First-principles data

* YBiV$_2$O$_8$ (I$\bar{4}$m2): r2SCAN formation energy -2.70 eV per atom